Simulation summary

Calculations on RhPdCuZn (space group F-43m) with DFT (r2SCAN) yield a plasma frequency ωp of 5.15 eV, a vF,rms of 4.01 ×10⁵ m/s and a ρ0 × λ of 8.18 ×10⁻¹⁶ Ω m².
With r2SCAN+rVV10, we obtain for Tl₄Y₃BiSe₈ (space group R3̄m) a formation enthalpy of -1.33 eV/atom.
With DFT (r2SCAN), we obtain for CaPt₂Al₃ (space group P6/mmm) a free-carrier plasma energy without interband screening of 4.59 eV, a minimum unscreened ħω_p over polarizations of 3.57 eV, a lowest volume plasmon energy Ep of 15.65 eV, a plasmonic figure of merit −ε′/ε″ at 633 nm of 1.5, a solar absorptivity of the opaque material of 28 % and a VLT (10 nm film) of 41 %.
Calculations on La₄Sn₂N (space group I4/mmm) with DFT (r2SCAN) (remark: metallic, and in good metals electrons carry most of the heat) yield a bulk/shear modulus ratio of 2.06, a vl of 4.05 km/s, a transverse speed of sound of 2.20 km/s, an average sound velocity of 2.45 km/s, a Debye characteristic temperature of 234 K and a minimum lattice thermal conductivity of 0.48 W/(m K).